Calculated properties

* hydroxylated bixbyite Y2O3(111) substrate with 3.1 × 10¹⁴ bridging OH groups/cm², surface Y atom (bonded to 5 O, and to N of the adsorbate; 1.3 Å below the adsorbate-free surface's top heavy atom; one of 2 alike) beside the adsorbed product of the step O-H* + Ti(NMe2)4 → O-Ti(NMe2)3* + HNMe2, coverage 0.52 per nm²: r²SCAN on r²SCAN+rVV10 geometries (remark: the product may have lower forms) atoms-in-molecules (AIM) charge on Y in the ground state 2.20 e, Bader charge on Y in the core-hole state, including the charge of the hole 2.51 e
* Ir(111)-(2×2) with 0.25 ML of O in fcc sites, O atom (bonded to N) of intact adsorbed Co(CO)3(NO), coverage 0.98 per nm²: RPBE ΔSCF on r²SCAN+rVV10 geometries (remark: its lab check passed, but had no case like this; partly dissociated, with a bond stretched by over 18%; at best metastable, as a reacted form is lower) O 1s BE (vs. EF, one-point calibration to experiment) 531.11 eV
* Si–N bond-breaking reaction of Si(NHSiH3)2(NH2)-NH2 (a cluster representing silicon nitride) with HF and H3PO4 in water, 3 further explicit waters, etchant at 1 mol/L, its parts already together, associative path: PBE0-D3(BJ)/SMD//B3LYP-D4 (remark: this method missed its lab check; the change with temperature is unreliable; ωB97M-V's Si-N barriers are far below those from measured etch rates) log10 of the Eyring rate constant per bond (s⁻¹) at 80 °C and 1 M preassociated etchant 6.7, log10 of the Eyring rate constant per bond (s⁻¹) at 160 °C and 1 M preassociated etchant 8.2
* slab model of the orthorhombic Pca21 HfO2 (001) surface (free-standing, 6 cation layers), polar axis c, with 1 × (O replaced by 2 F) on each face per 26 Å² cell, faces named by its polarization as cut: LDA on r²SCAN+rVV10 geometries (remark: not checked against measurements; the film left that phase as it relaxed, and what it became depends on the search) surface excess energy per unit area, averaged over the top and bottom surfaces and referenced to the crystal and free HF and H2O at 0 K -0.032 J/m2, E_rel w.r.t. bulk monoclinic P21/c, HF(g) and H2O(g) at 0 K 39.9 meV per cation, E_vac(P+ face) − E_vac(P− face) 0.00 eV
* GaAs in F-43m, Sb on As's site at the Ga core of the Lomer edge dislocation, Burgers vector 1/2⟨110⟩, line along ⟨110⟩, glide plane (001), core structure: 5/7 ring, one defect per 16.0 Å of line: HSE06 on r²SCAN geometries (remark: not checked against measurements; the crystal between the cell's cores is strongly sheared) thermodynamically stable defect charge state at the core, EF at 47% of the band gap above the VBM 0.00 e, stable q (bulk site, EF 47% of the way from VBM to CBM) 0.00 e
* zinc-blende GaP in F-43m, N on P's site next to interstitial H, charge -1, C2v symmetry, local vibrational mode: the 2nd highest of 6: RPBE at r²SCAN's lattice (remark: the cell may be too small) harmonic mode frequency ω (64-site supercell, Brillouin zone sampled at one point) 1078 cm^-1
* beta-Ga2O3 in C2/m, In on Ga's site next to a vacancy of O, in its lowest form at each charge: hybrid DFT (HSE06) (remark: the pair may not be bound; its two charges lie on unlike sites or axes; not checked against measurements) E(2+/0) - E_VBM 2.61 eV, linear pressure coefficient of ε(+2/0) − E_VBM -27 meV/GPa, d[EC − ε(+2/0)]/dP 74 meV/GPa
* adsorbate-free Pd(111), C atom (in C2H6Al; bonded to 3 H and Al, and to Pd of the surface) of the adsorbed product of the step AlMe3 → AlMe2* + Me*, coverage 0.95 per nm²: PBEsol ΔSCF on r²SCAN+rVV10 geometries (remark: not checked against measurements; the product may have lower forms) ΔBE(C 1s) vs. C bonded to 3 H and Al in AlMe3(g) (adsorbate-free surface work function added) -0.69 eV
* the gas-phase ligand exchange MoH3Cl2 + BH3 → MoH4Cl + BH2Cl: collision-limit rate theory on PBE0-D3(BJ)//ωB97X-D3(BJ) (remark: not checked against measurements; no saddle was found, and the real rate may be far lower; the pair may lose H2 instead) upper limit to log₁₀ k at 100 °C (high-pressure limit, k in cm³ molecule⁻¹ s⁻¹) -16.0, upper limit to log₁₀ k at 200 °C (high-pressure limit, k in cm³ molecule⁻¹ s⁻¹) -14.4, upper limit to log₁₀ k at 300 °C (high-pressure limit, k in cm³ molecule⁻¹ s⁻¹) -13.3, upper limit to log₁₀ k at 400 °C (high-pressure limit, k in cm³ molecule⁻¹ s⁻¹) -12.6
* bare tetragonal SrTiO3(001), SrO-ended, ordered monolayer of the thiol C8H18S (R-SH → RS* + H*, R = octyl, H* on a surface anion): BEEF-vdW on rev-vdW-DF2 geometries (remark: not checked against measurements; a small difference, which magnifies errors; at one density or more, protons moved, so the layer isn't quite the equation's product) incremental reaction energy per added molecule (3.30 → 4.95 nm⁻², negative if exothermic) -0.9 eV
* Al/Mo co-substituted Pca2₁ Hf0.5Zr0.5O2 (Al on 12.5% of cation sites, Mo on 6.25% of cation sites), stress-free, one quasi-random Hf13Zr13Al4Mo2O64 cell, uniform polarization reversal with the polar and spacer layers swapping roles: DFT (r2SCAN) (remark: not checked against measurements) energy difference between the reversed and initial states at fixed dopant positions -20.6 meV per formula unit, spontaneous polarization Ps (half the switched charge along c) 31.4 μC cm⁻²
* amorphous In-Ga-Zn oxide (In:Ga:Zn = 2:2:1), O atom (bonded to 1 In and 2 Ga; 2.73 Å from the defect) at interstitial H (charge -1; as a hydroxyl; nearest metals In at 2.6 Å, Ga at 2.7 Å, In at 2.8 Å, Ga at 2.8 Å and In at 2.8 Å): LAK on r²SCAN geometries (remark: such values missed their lab check; a learned potential made the glass; metals trap two of the electrons, and in HSE06 such forms are almost never as stable as charge +1; includes a lasting rearrangement of the glass) ¹⁷O QCC (C_Q) 5.25 MHz
* H/Si(001)-(2×1) with ε∥ = −1.5%, reaction H* + H* → H2(g) (recombinative desorption; both atoms leave one Si atom) with both atoms from the first of two neighbouring top atoms that aren't dimerised (SiH-H and SiH-H), 2.29 nm² cell: ωB97M-V//r²SCAN+rVV10 with a CCSD(T) cluster correction (remark: r2SCAN+rVV10 missed its lab check on barriers; a higher saddle may lie on the way) barrier for the back reaction of the adsorbed products -0.04 eV
* gas-phase dissociative electron attachment e⁻ + ScCl2(NHtBu) → ScCl(NHtBu)⁻ (rearranged) + Cl: r²SCAN-D4//ωB97X-D3(BJ) (remark: not checked against measurements) Eth (thermochemical, 0 K) 4.60 eV
* TiO2(001) (anatase, hydroxylated, terminal OH at 4.7 nm⁻²), O atom (in C3H6O; bonded to C, and to Ti of the surface; accepting an H bond from O) of reacted acetone (turned into C3H7O2 (with OH from the slab, on Ti)), coverage 0.78 per nm²: r²SCAN on r²SCAN+rVV10 geometries (remark: the real surface's full reconstruction is left out; other products may be lower) atoms-in-molecules (AIM) charge on O in the ground state -1.15 e, Bader charge on O in the core-hole state, including the charge of the hole -0.71 e, adsorbate's uptake of Bader electrons in response to core ionisation (overstates the charge transfer) 0.42
* NiCl2(10-14) with one added NiCl2 unit, reaction Ni(PEt3)2* + 2 Cl* → NiCl2(PEt3)2(g) at the added Ni atom (originally bonded to 4 Cl), 1.44 nm² cell: rev-vdW-DF2//r²SCAN+rVV10 (remark: not checked against measurements; another spin state is close in energy) desorption energy of the volatile etch product 1.76 eV
* gaseous Pd(OH)(Me-amd), name: (N,N'-dimethylacetamidinato)(hydroxo)palladium: ωB97M-V//ωB97X-D3(BJ) energy of the optimised cation relative to the vertically ionised molecule -0.39 eV, negative-ion energy change on relaxing from the neutral's geometry -0.80 eV
* monoclinic ZrO2, Hf hopping between interstitial positions, path: the lowest for long-range travel along one line, charge +2: hybrid DFT (HSE06) (remark: a rival form or path lies close; not checked against measurements) ΔP_min, lowest principal value of the transition-state elastic dipole tensor less the orientational average of the ground-state one (P > 0 for expansion) 0.8 eV, intermediate principal component of the activation elastic dipole, saddle point minus orientation-averaged ground state (positive if it expands the crystal) 12.3 eV, max. principal value of the migration dipole tensor, transition state minus orientational average of the ground state (> 0 for expansion) 15.3 eV
* O vacancy with added S near the interface of Al2O3 on In0.5Ga0.5As(001) terminated by As, 1.0 Å into the amorphous Al2O3 from interface 1, the upper As-terminated (001) face of In0.5Ga0.5As against Al2O3: DFT (r2SCAN) (remark: one site in one model; includes a wider rearrangement of the stack; not checked against measurements) passivation reaction energy (negative if exothermic) exchanging atoms with orthorhombic S8 (Fermi level at mid-gap of In0.5Ga0.5As) -1.31 eV, passivation reaction energy (negative if exothermic) from H2S, releasing H2 (Fermi level at mid-gap of In0.5Ga0.5As) -1.03 eV
* galena (PbS) in Fm-3m, cubic, substitutional N impurity at the S site (N_S): HSE06 + a hydrogenic model with r²SCAN's band mass (remark: spin-orbit coupling matters here, and is left out; this method missed its lab check) E(0/1-) - E_VBM 0.00 eV, E_CBM - E(0/1-) 0.80 eV
* ferroelectric LiTaO3 in R3c, Mo on Li's site, with the pure elements as reservoirs: hybrid DFT (HSE06) (remark: a hybrid suits this metal reservoir poorly; not checked against measurements) formation energy for EF in the middle of the band gap 0.65 eV, defect charge state q (EF at midgap) 4 e
* adsorbed TiF3 on Si–Ti-terminated C54-TiSi2(131) (lattice constants ordered a < b < c): detailed balance with unit sticking on r²SCAN+rVV10//rev-vdW-DF2 (remark: the same calculation in rev-vdW-DF2 missed its lab check on binding energies) log10 k_des (s⁻¹) at 200 °C -25.8, log10 k_des (s⁻¹) at 300 °C -18.2, log10 k_des (s⁻¹) at 400 °C -12.9
* rupture of the Si–N linkage of Si(NH2)3–NH2 (a molecular model of silicon nitride) on reaction with the F⁻ ion in water, 1 further explicit water, etchant at 1 mol/L, associative path: ωB97M-V/SMD//B3LYP-D4 (remark: this method missed its lab check; with so few waters the separated reactants lie too high, so the etchant seems too reactive) relative Gibbs energy of the pre-reactive complex (25 °C, separated reactants as zero) 19.3 kJ/mol, relative Gibbs energy of TS1 (Si-F formation, 25 °C, separated reactants taken as zero) 46.5 kJ/mol, free-energy difference at 25 °C (first intermediate, an adduct, minus separated reactants) 27.6 kJ/mol, ΔG(separated reactants → TS2) at 25 °C (H transfer) 30.3 kJ/mol, G(INT2, adduct) − G(separated reactants) at 25 °C 27.2 kJ/mol, G(TS3, Si-N breaking) − ΣG(isolated reactants) at 25 °C 54.5 kJ/mol
* adsorbate-free W(110), C atom (in C12H30MoN4; bonded to 3 H and C; one of 6 alike) of reacted Mo(NtBu)2(NMe2)2 (split into C10H24MoN3 (on W) and C2H6N (on W)), coverage 0.67 per nm²: r²SCAN on r²SCAN+rVV10 geometries (remark: other products may be lower) atoms-in-molecules (AIM) charge on C in the ground state -0.04 e, Bader charge on C in the core-hole state, including the charge of the hole -1.11 e, adsorbate's uptake of Bader electrons in response to core ionisation (overstates the charge transfer) 0.56, spread of the C 1s initial-state shifts across like atoms (highest minus lowest) 0.32 eV